Computed values

Q: What does RPBE//rev-vdW-DF2 give for Ru(tmm)(CO)3 adsorbed on Ru(10-15) precovered with 11.8 H per nm² (1.69 nm² cell, tmm: trimethylenemethane) (remark: the same calculation in rev-vdW-DF2 missed its lab check on clean surfaces; a ligand is bound by another atom than usual; it may split as it lands)?
A: The adsorption energy relative to that on the clean surface (positive = destabilized) is 1.87 eV.